Computed values

crystal  symmetry  functional  result
Ti2AgN  Pmmn, no. 59  r2SCAN  unscreened plasma energy of free electrons 2.46 eV; least unscreened plasma energy over polarisations 1.91 eV; lowest plasmon 12.97 eV; plasmonic quality −ε1/ε2 at 633 nm 0.14; sunlight absorbed by an opaque piece 44 %; daylight through a 10 nm film 26 %
Y6Ag5Bi  Immm, no. 71  r2SCAN  unscreened plasma energy of free electrons 2.65 eV; least unscreened plasma energy over polarisations 2.48 eV; lowest plasmon 11.29 eV; plasmonic quality −ε1/ε2 at 633 nm 0.15; sunlight absorbed by an opaque piece 47 %; daylight through a 10 nm film 37 %
ScCu  Cmcm  r2SCAN  unscreened plasma energy of free electrons 3.52 eV; least unscreened plasma energy over polarisations 2.83 eV; lowest plasmon 13.03 eV; plasmonic quality −ε1/ε2 at 633 nm 0.81; sunlight absorbed by an opaque piece 39 %; daylight through a 10 nm film 42 %
TiRhCuZn  F-43m, no. 216  r2SCAN  unscreened plasma energy of free electrons 4.38 eV; lowest plasmon 14.27 eV; sunlight absorbed by an opaque piece 44 %; daylight through a 10 nm film 23 %; mean interband ε2 from 800 to 2500 nm 29
Hf4Ni2Al5  P2/m, no. 10  r2SCAN  unscreened plasma energy of free electrons 3.44 eV; least unscreened plasma energy over polarisations 2.79 eV; lowest plasmon 16.64 eV; sunlight absorbed by an opaque piece 42 %; daylight through a 10 nm film 20 %; width of hyperbolic range 0.00 eV
MgAu2  Cmcm, no. 63  r2SCAN  unscreened plasma energy of free electrons 7.08 eV; least unscreened plasma energy over polarisations 6.57 eV; plasmonic quality −ε1/ε2 at 633 nm 1.5; sunlight absorbed by an opaque piece 23 %; daylight through a 10 nm film 32 %; width of hyperbolic range 0.00 eV
LaCuAu  P-6m2  r2SCAN  unscreened plasma energy of free electrons 4.95 eV; least unscreened plasma energy over polarisations 4.18 eV; lowest plasmon 11.54 eV; plasmonic quality −ε1/ε2 at 633 nm 1.5; sunlight absorbed by an opaque piece 34 %; daylight through a 10 nm film 51 %
PdPtZn6  Fmmm, no. 69  r2SCAN  unscreened plasma energy of free electrons 7.46 eV; least unscreened plasma energy over polarisations 6.55 eV; lowest plasmon 13.46 eV; plasmonic quality −ε1/ε2 at 633 nm 1.2; sunlight absorbed by an opaque piece 24 %; daylight through a 10 nm film 27 %
Pd4CuZn5  P4/mmm, no. 123  r2SCAN  unscreened plasma energy of free electrons 6.97 eV; least unscreened plasma energy over polarisations 6.59 eV; lowest plasmon 11.80 eV; plasmonic quality −ε1/ε2 at 633 nm 1.2; sunlight absorbed by an opaque piece 28 %; daylight through a 10 nm film 42 %
Y2Ru3Ir  P63/mmc  r2SCAN  unscreened plasma energy of free electrons 3.95 eV; least unscreened plasma energy over polarisations 3.63 eV; lowest plasmon 10.14 eV; plasmonic quality −ε1/ε2 at 633 nm 0.15; sunlight absorbed by an opaque piece 36 %; daylight through a 10 nm film 14 %
TaPd2Pt  I-4m2  r2SCAN  unscreened plasma energy of free electrons 4.51 eV; least unscreened plasma energy over polarisations 4.45 eV; lowest plasmon 23.70 eV; interband onset 0.57 eV; sunlight absorbed by an opaque piece 47 %; daylight through a 10 nm film 17 %
CePaN2  R-3m, no. 166  r2SCAN  unscreened plasma energy of free electrons 3.16 eV; lowest plasmon 12.48 eV; plasmonic quality −ε1/ε2 at 633 nm 0.11; sunlight absorbed by an opaque piece 53 %; daylight through a 10 nm film 56 %; mean interband ε2 from 800 to 2500 nm 25
La2Mg3Ru2  C2/m, no. 12  r2SCAN  unscreened plasma energy of free electrons 2.78 eV; least unscreened plasma energy over polarisations 2.27 eV; lowest plasmon 11.35 eV; plasmonic quality −ε1/ε2 at 633 nm 0.06; sunlight absorbed by an opaque piece 40 %; daylight through a 10 nm film 20 %
Fe3GaGe2  P6/mmm, no. 191  r2SCAN  unscreened plasma energy of free electrons 2.57 eV; least unscreened plasma energy over polarisations 2.40 eV; lowest plasmon 18.03 eV; sunlight absorbed by an opaque piece 47 %; daylight through a 10 nm film 21 %; width of hyperbolic range 0.00 eV
La3Cu2AgIn3  P-62m, no. 189  r2SCAN  unscreened plasma energy of free electrons 2.57 eV; least unscreened plasma energy over polarisations 2.21 eV; lowest plasmon 11.81 eV; sunlight absorbed by an opaque piece 41 %; daylight through a 10 nm film 20 %; width of hyperbolic range 0.00 eV
LaPdIn  P-62m  r2SCAN  unscreened plasma energy of free electrons 3.32 eV; least unscreened plasma energy over polarisations 2.79 eV; lowest plasmon 11.79 eV; plasmonic quality −ε1/ε2 at 633 nm 0.01; sunlight absorbed by an opaque piece 44 %; daylight through a 10 nm film 28 %